Within GGA-PBEsol, Al4Ni3Rh in P4/mmm is found to have an elastic constant C33 of 255.6 GPa, an elastic constant C44 of 124.6 GPa, a Voigt-Reuss-Hill Poisson ratio ν_VRH of 0.287, an aggregate compressional wave velocity VP of 6.758 km/s, a polycrystalline transverse sound velocity of 3.691 km/s and a θD from the mean sound velocity of 533.7 K.
Within HSE06+D3(BJ), Zn4Sb3PI4 in Cm is found to have a median optical transition energy E_med of 4.827 eV.
Neutral interstitial Sr in CuSrTeO6 in P312 (relative to the pure elements, supercell of 27 atoms) was studied in SevenNet-0 (machine-learned potential), where its defect formation enthalpy ΔHf equals -5.78 eV.
Within r²SCAN, the (001) face of Mo8WNb2 in C2/m (20.4 Å slab) is found to have a surface formation energy of 3.32 J m⁻².
Within HSE06, neutral interstitial Xe in ZnMnBaF6 in P312 (relative to the pure elements, supercell of 27 atoms) (remark: doubtful: it includes the strain energy of another functional's geometry) is found to have a defect formation enthalpy ΔHf of 2.88 eV.
The (11-20) face of Sn4CuAu2Co in P3m1 (4.1 Å slab) was studied in GGA-PBEsol, where its surface formation energy equals 0.93 J m⁻².
Within GGA-PBEsol, the (10-10) surface of Cd3SSe2 in P63mc (3.7 Å film) is found to have a VBM depth below vacuum of 5.59 eV.
Within GGA-PBEsol, Pt3Rh2Ir2Fe2 in Cm (remark: not the ground state) is found to have a volume per atom of 13.7 Å^3/atom.
Neutral antisite Mg on the P sublattice in a sheet of MgCaP2Se6 (30 atoms per supercell) was studied in HISS, where its calculated widest gap in the density of states around EF equals 2.059 eV and its largest atomic spin magnetic moment equals 0.380 Bohr magnetons.
Within GGA-PBEsol, the (001) face of Co4Ir in I4/mmm (8.5 Å slab) is found to have an E_vac − EF of 4.53 eV.
Within HSE06, Zr substituting for Y in LaY2In9 in P4/mmm (1 in 4) is found to have an energy of substitution of 0.98 eV.
A Pb-for-Mg substitution in CuSc3Mg2 in P4/mmm (1 in every 8 substituted) was studied in HSE12, where its electronic DOS in a window of about ±0.4 eV centered on the Fermi energy equals 0.461 states/eV per atom.
Within GGA-PBEsol, the (010) surface of Na2AuCoO4 in Amm2 (3.6 Å film) (remark: not the ground state) is found to have a VBM depth below vacuum of 3.80 eV.
Hf3La2O9 in I23 was studied in OFR2 (remark: doubtful: it includes the strain energy of another functional's geometry), where its formation energy per atom equals -3.52 eV/atom.
The (11-20) face of Zn2PdBa in R3m (8.8 Å slab) was studied in HSE12s (remark: doubtful: it includes the strain energy of another functional's geometry), where its surface formation energy equals 0.67 J m⁻².
Within PET-OMat-S (machine-learned potential), ZnPd2CoSc4 in R-3m is found to have a formation energy per atom of -0.62 eV/atom.
A Co-for-Cu substitution in Cu3AsS4 in P-43m (1 in every 12 substituted) was studied in HSE06 (remark: doubtful), where its total spin moment ms of the cell equals 3.014 Bohr magnetons.
Within r²SCAN, a Ga-for-Zn substitution in Zn3N2 in Ia-3 (1 in every 24 substituted) (remark: doubtful) is found to have an energy of substitution of 0.26 eV.
Within r²SCAN, neutral interstitial He in Ca2SbAt in R-3m (relative to the pure elements, supercell of 28 atoms) is found to have a defect formation enthalpy ΔHf of 0.60 eV.
Within PET-OMAD-S (machine-learned potential), a Li-for-Au substitution in Ag3Au2La3 in P31m (1 in every 6 substituted) is found to have an energy of substitution of 1.73 eV.
Within r²SCAN, Ni4Co in I4/m is found to have an electronic DOS in a window of about ±0.2 eV centered on the Fermi energy of 1.140 states/eV per atom, a spin polarisation in the vicinity of the Fermi level of -76.00 % and a largest atomic spin magnetic moment of 2.005 Bohr magnetons.
Within HSE06, the (100) face of AgKSe in P4/nmm (17.8 Å slab) is found to have a surface formation energy of 0.33 J m⁻².
Within HSE12s, Al substituting for Zn in CaScZn4 in F-43m (1 in 16) is found to have an electronic DOS in a window of about ±0.4 eV centered on the Fermi energy of 0.435 states/eV per atom.
Within SCAN+rVV10, Y4SbBi3 in P2/c is found to have an electronic DOS in a window of about ±0.4 eV centered on the Fermi energy of 0.140 states/eV per atom.
Within HSE06, ScHfTaO6 in P42nm is found to have a calculated bandgap energy of 5.13 eV.
In3GaAs2Sb2 in Amm2 was studied in r²SCAN, where its formation energy per atom equals -0.28 eV/atom.
Within r²SCAN+rVV10, the (010) face of Ni2Pt in Cmcm (11.0 Å slab) (remark: doubtful) is found to have a spin polarisation in the vicinity of the Fermi level of -76.93 %.
Neutral antisite Se on the S sublattice in CdMg3S2Se2 in Cmm2 (32 atoms per supercell) was studied in mBEEF, where its calculated widest gap in the density of states around EF equals 3.069 eV and its calculated E_LUMO − E_HOMO equals 3.069 eV.
The (100) face of Ru2BaGe2 in Fddd (9.5 Å slab) was studied in AM05 (remark: doubtful: it includes the strain energy of another functional's geometry), where its surface formation energy equals 1.44 J m⁻².
Within r²SCAN, a Co-for-Pd substitution in AgPd2Y4 in R-3m (1 in every 8 substituted) is found to have an electronic DOS in a window of about ±0.4 eV centered on the Fermi energy of 0.759 states/eV per atom.
Within HSE06, a neutral Ge vacancy defect (site 5 of 7) in SnGe7 in Imm2 (Ge-rich environment, 32 atoms per supercell) (remark: doubtful: it includes the strain energy of another functional's geometry) is found to have a defect formation enthalpy ΔHf of 2.25 eV.
Neutral antisite Al on the Y sublattice in AlSc2Y in P4/mmm (relative to the pure elements, supercell of 32 atoms) was studied in GGA-PBEsol, where its defect formation enthalpy ΔHf equals -0.07 eV.